Calculated properties

Crystal  Symmetry  Case  Theory  Remark  Result
monoclinic PtNiCu3  #5  Fe_Ni defect, 1 out of 7  r2SCAN meta-GGA  -  substitution energy -0.04 eV
rhombohedral Te2Se  #160  ultrathin sheet, 1L  HSE06+BSE  -  binding energy of the lowest direct exciton 0.251 eV; energy of the lowest bright exciton 1.310 eV
monoclinic KLaGeSe4  #4  neutral K_i defect, 28 atoms per supercell  HSE06 hybrid DFT  -  theoretical widest gap near the Fermi level 2.343 eV; theoretical gap between filled and empty levels 0.000 eV
rhombohedral Zr4S3OH4Br4  #160  -  HSE06+D3  -  mean electron effective mass 1.47 m_e
(100)-oriented orthorhombic Ag2SiS3 surface  #36  5.7-Å-thick slab  HSE12s  -  theoretical band gap 3.22 eV
trigonal Pt2In3  #164  -  HSE06 hybrid DFT  -  density of states within about 0.4 eV of the Fermi level 0.194 states/eV per atom
Y2BiTe  R-3m  (11-20) surface, 6.6 Å film  SG4  -  density of states within about 0.2 eV of the Fermi level 0.497 states/eV per atom
6H-BaFeO3  -  Ge_Fe defect (site 1 of 2), 1 out of 6  PBEsol+DMFT  -  largest lasting moment of a d shell in the paramagnet 4.486 μB; largest instantaneous moment of a d shell 4.541 μB
PuBi  Fm-3m  -  WC  not the ground state  theoretical band gap 0.00 eV
(100)-oriented tetragonal Zn7Al surface  #139  9.7-Å-thick slab  r2SCAN meta-GGA  -  surface energy 1.05 J/m2
orthorhombic SrO4Cl2  #68  ultrathin sheet, 2 layers thick  r2SCAN+rVV10  -  ionization energy 4.84 eV
Sc10Ga3As3  P-62m  -  DFT-LDA  -  density of states within about 0.4 eV of the Fermi level 0.784 states/eV per atom